Computed values

Task: estimate the r2SCAN+rVV10 result for TeS7 (space group No. 14).
Answer: volume 28.1 Å³/atom

Task: estimate the r2SCAN+U+rVV10 result for Ca3Co2O5Br2 (space group No. 44).
Answer: volume 15.3 Å³/atom

Q: What does DFT (r2SCAN) give for SrIn2GeO6 (space group No. 14)?
A: The volume is 14.2 Å³/atom.

Task: estimate the DFT (r2SCAN) result for Ba2V2Se5 (space group No. 63).
Answer: volume 28.9 Å³/atom

Q: What does r2SCAN+rVV10 give for GeTeSe (space group No. 24)?
A: The volume is 30.7 Å³/atom.

Task: estimate the DFT (r2SCAN) result for Ca2SnSiTe6 (space group No. 12).
Answer: volume 34.0 Å³/atom

Task: estimate the DFT (r2SCAN) result for Ti2RuO (space group No. 194).
Answer: volume 12.3 Å³/atom

Task: estimate the r2SCAN+rVV10 result for Fr4Sr3CaBi4 (space group No. 6).
Answer: volume 45.1 Å³/atom